With r2SCAN, we obtain for trigonal CaO<sub>6</sub>RhTe (space group P-31c) a spin splitting between the valence band edges of 0.21 eV and a spin splitting between the conduction band edges of 2.26 eV.
Calculations on rhombohedral Br<sub>3</sub>CrHg (space group R-3) with r2SCAN+U+rVV10 yield a spin splitting between the valence band edges of 0.02 eV and a spin splitting between the conduction band edges of 1.24 eV.
Calculations on triclinic MgO<sub>16</sub>Ti<sub>3</sub>V<sub>5</sub> (space group P1) with r2SCAN+U yield a spin splitting between the valence band edges of 0.29 eV and a spin splitting between the conduction band edges of 0.47 eV.
Calculations on tetragonal GeMnO<sub>6</sub>Sn (space group P4<sub>2</sub>nm) with r2SCAN+U yield a spin splitting between the valence band edges of 0.11 eV and a spin splitting between the conduction band edges of 0.97 eV.
With r2SCAN+U, we obtain for rhombohedral Ag<sub>3</sub>CrF<sub>6</sub> (space group R-3c) a spin splitting between the valence band edges of 0.23 eV and a spin splitting between the conduction band edges of 0.05 eV.
Calculations on monoclinic Ba<sub>2</sub>O<sub>6</sub>PuRb (space group P2<sub>1</sub>/c) with r2SCAN+U yield a spin splitting between the valence band edges of 0.10 eV and a spin splitting between the conduction band edges of 0.21 eV.
With r2SCAN+U+rVV10, we obtain for ScCrO2Cl2 (space group Pmm2) a spin splitting between the valence band edges of 1.16 eV and a spin splitting between the conduction band edges of 0.98 eV.
With r2SCAN+U, we obtain for Na2VO(P2O7) (space group P21/c) a spin splitting between the valence band edges of 0.13 eV and a spin splitting between the conduction band edges of 0.02 eV.
With r2SCAN+U, we obtain for KGaUCl6 (space group P-31c) a spin splitting between the valence band edges of 0.53 eV and a spin splitting between the conduction band edges of 0.89 eV.
With r2SCAN+U, we obtain for NaTl2MoF6 (space group Fm-3m) a spin splitting between the valence band edges of 1.80 eV and a spin splitting between the conduction band edges of 0.13 eV.
With r2SCAN+U, we obtain for trigonal CdCl<sub>6</sub>KNp (space group P-31c) a spin splitting between the valence band edges of 2.10 eV and a spin splitting between the conduction band edges of 0.10 eV.
Calculations on triclinic Se<sub>3</sub>V<sub>2</sub> (space group P1) with r2SCAN yield a spin splitting between the valence band edges of 0.35 eV and a spin splitting between the conduction band edges of 0.53 eV.
Calculations on rhombohedral Cs<sub>2</sub>F<sub>12</sub>Pu<sub>3</sub>Rb (space group R-3m) with r2SCAN+U yield a spin splitting between the valence band edges of 4.09 eV and a spin splitting between the conduction band edges of 0.28 eV.
With r2SCAN+U, we obtain for monoclinic Ba<sub>3</sub>O<sub>7</sub>U<sub>2</sub> (space group C2) a spin splitting between the valence band edges of 3.09 eV and a spin splitting between the conduction band edges of 0.02 eV.
Calculations on hexagonal dirubidium hexafluoromanganate with r2SCAN+U yield a spin splitting between the valence band edges of 0.22 eV and a spin splitting between the conduction band edges of 0.66 eV.
With r2SCAN, we obtain for monoclinic CsGdO<sub>12</sub>P<sub>4</sub> (space group P2<sub>1</sub>/c) a spin splitting between the valence band edges of 0.03 eV and a spin splitting between the conduction band edges of 1.08 eV.